| formula | space group | case | functional | remark | result | experimental value |
|---|---|---|---|---|---|---|
| Ni<sub>2</sub>AuZn | P4/mmm | - | DFT (PBEsol) | - | cell parameter a 3.759 Å; lattice constant c 3.582 Å; density 12.46 g/cm³; mean nearest-neighbour distance 2.596 Å; minimum distance from Ni to its nearest neighbors 2.596 Å; distance from Ni to its farthest first-shell neighbor 2.658 Å | - |
| TiW<sub>5</sub>Al<sub>2</sub> | P-4m2 | - | HSE06 hybrid DFT | - | bulk modulus B<sub>0</sub> 246 GPa | - |
| TiPt<sub>2</sub>Al<sub>5</sub> | I4/mmm | +2.4% uniaxial deformation along [100] | HSE06 hybrid DFT | - | atomic volume 15.3 A^3/atom | - |
| NaLa2TaO6 | P21/c | - | HSE06 hybrid DFT | - | calculated E<sub>g</sub> 5.67 eV | - |
| Cd<sub>3</sub>Zn<sub>2</sub>Te<sub>4</sub>Se | Cm | at 6 GPa | vdW-DF | - | calculated minimum direct band gap 1.135 eV | - |
| Mo<sub>2</sub>Ag<sub>2</sub>CoAl<sub>3</sub> | P4mm | - | DFT-LDA | - | N(E) within ~0.2 eV of E<sub>F</sub> 0.821 states/eV per atom; spin polarization near the Fermi level -5.18 %; maximum atom-resolved spin moment 1.167 μ_B | - |
| GaSCl | P2<sub>1</sub>/m | - | HSE06+D3 | - | calculated minimum direct band gap 4.324 eV; total-energy difference E − E_R3m 16.14 meV atom⁻¹ | - |
| SeTe | C2/m | ε<sub>biax</sub> = -1% in the (001) plane | r2SCAN+D3(BJ) | - | atomic volume 30.1 A^3/atom | - |
| La<sub>3</sub>In<sub>2</sub>Ga | P-3m1 | ε<sub>biax</sub> = +0.8% in the (11-20) plane | mBEEF | - | N(E) within ~0.2 eV of E<sub>F</sub> 0.544 states/eV per atom | - |
| ZrMo<sub>2</sub>S<sub>8</sub> | C2/m | - | rev-vdW-DF2 | - | atomic volume 22.4 A^3/atom | - |
| MgHg<sub>2</sub>S<sub>2</sub>Se | I4mm | - | vdW-DF3-opt2 | - | formation enthalpy -0.53 eV atom⁻¹ | - |
| Mg<sub>2</sub>Be<sub>2</sub>Zn<sub>3</sub>S<sub>7</sub> | Cm | - | r2SCAN meta-GGA | - | atomic volume 18.8 A^3/atom | - |
| Ag<sub>4</sub>SnSb | P4mm | - | DFT (PBEsol) | - | atomic volume 20.0 A^3/atom | - |
| BaFe2P4O14 | C2/c | - | r2SCAN meta-GGA | not the ground state; doubtful: it includes the strain energy of another functional's geometry | formation enthalpy -2.44 eV atom⁻¹ | - |
| YSn<sub>2</sub> | Cmcm | ε<sub>biax</sub> = +2.4% in the (001) plane | DFT (PBEsol) | - | N(E) within ~0.2 eV of E<sub>F</sub> 0.472 states/eV per atom; elastic strain energy 9.505 meV atom⁻¹; half-trace of the in-plane stress tensor (compression negative) 2.405 GPa | - |
| BaGeV<sub>2</sub>O<sub>8</sub> | P-3m1 | - | DFT (PBEsol) | - | atomic volume 14.9 A^3/atom | - |
| MgInSnSb | P4mm | -1.5% uniaxial deformation along [001] | WC | doubtful | N(E) within ~0.2 eV of E<sub>F</sub> 0.423 states/eV per atom; mean magnitude of the group velocity on the Fermi surface 9.281 10⁵ m/s | - |
| La<sub>2</sub>GaTe | R-3m | - | r2SCAN meta-GGA | - | bulk modulus B<sub>0</sub> 52 GPa | - |
| Co2Pt2Ni3Al7 | P4/mmm | - | HISS | - | N(E) within ~0.4 eV of E<sub>F</sub> 0.238 states/eV per atom | - |
| C<sub>2</sub>H<sub>6</sub>Zn | P2<sub>1</sub>/c | at 3 GPa | HSE06+D3 | - | calculated minimum direct band gap 5.660 eV | - |
| Fe<sub>2</sub>C | I4/mcm | - | BLYP | - | net spin moment 1.17 μB per atom | Fe2C (χ, C2/c): saturation moment per atom 1.17 μB |
| SnGe<sub>3</sub>Se<sub>3</sub>Te | Amm2 | ε<sub>biax</sub> = +1% in the (100) plane | DFT (PBEsol) | - | 589 nm reflectivity 70.90 %; n(589 nm) 4.110; extinction coefficient κ (λ = 589 nm) 5.512; n(193 nm) 1.227; extinction coefficient κ (λ = 193 nm) 2.026; strong-absorption onset (α = 10 μm⁻¹) 0.812 eV | - |
| Ni<sub>2</sub>S | Cmcm | - | r2SCAN+rVV10 | - | N(E) within ~0.2 eV of E<sub>F</sub> 0.913 states/eV per atom | - |
| K<sub>2</sub>MnFCl<sub>4</sub> | P4/mmm | - | r2SCAN meta-GGA | - | 589 nm reflectivity 11.02 %; n(589 nm) 1.853; extinction coefficient κ (λ = 589 nm) 0.436; n(193 nm) 1.583; extinction coefficient κ (λ = 193 nm) 0.149 | - |
| HfTaAg | P4/nmm | - | HSE06 hybrid DFT | - | calculated E<sub>g</sub> 0.00 eV | - |
| Y3TiO | Pm-3m | - | DFT-LDA | - | calculated E<sub>g</sub> 0.00 eV | - |
| CaHgPH | R-3m | - | r2SCAN meta-GGA | - | G<sub>VRH</sub> 36.98 GPa; polycrystalline Young's modulus (Hill) 91.28 GPa; second-order elastic constant C<sub>11</sub> 119.0 GPa; second-order elastic constant C<sub>12</sub> 41.71 GPa; second-order elastic constant C<sub>13</sub> 29.29 GPa | - |
| In<sub>2</sub>HfC | P6<sub>3</sub>/mmc | - | r2SCAN meta-GGA | - | density 9.443 g/cm³; mean nearest-neighbour distance 2.566 Å; cell parameter a 3.279 Å; lattice constant c 15.87 Å; mean Hf-site bond distance (CN = 12) 3.231 Å | - |
| NbSn<sub>2</sub>PtTe<sub>7</sub>Se | Pm | -1.5% uniaxial deformation along [001] | HSE06 hybrid DFT | - | calculated E<sub>g</sub> 0.00 eV | - |
| Se | R-3m | at 2 GPa | r2SCAN+D3(BJ) | - | ΔV/V<sub>0</sub> -6.311 % | - |
| Ti<sub>3</sub>NP | I4/mcm | - | MACE-MPA-0 (machine-learned potential) | - | formation enthalpy -1.16 eV atom⁻¹ | - |
| BaMn<sub>2</sub>Ge<sub>2</sub> | I4/mmm | ε<sub>biax</sub> = +1% in the (001) plane | PBEsol+DMFT | - | largest long-lived d-shell local moment in the paramagnetic state 2.535 μ_B; max. d-shell μ<sub>inst</sub> 2.991 μ_B | - |